crystal; space group; system; method; result
Tl(BF4)F2; P2_1, No. 4; gap: HSE06, wavelength: 589, thickness: 500; an independent-particle absorption spectrum with spin-orbit coupling (r2SCAN, with HSE06's shift); "calculated height of the onset of absorption above the band gap with spin-orbit coupling 0.44 eV; refractive index at 589 nm with spin-orbit coupling 1.58; birefringence at 589 nm with spin-orbit coupling 0.070"
KZnSb; P-6m2; gap: HSE06, wavelength: 589, thickness: 500; an independent-particle absorption spectrum with spin-orbit coupling (PBE, with HSE06's shift); "calculated height of the onset of absorption above the band gap with spin-orbit coupling 0.19 eV; spread of the onset of absorption between polarisations with spin-orbit coupling 1.54 eV; absorption coefficient at 589 nm with spin-orbit coupling 14.61 per μm; limiting solar efficiency of a film 500 nm thick with spin-orbit coupling 26.3 %; refractive index at 589 nm with spin-orbit coupling 3.28; birefringence at 589 nm with spin-orbit coupling 1.275"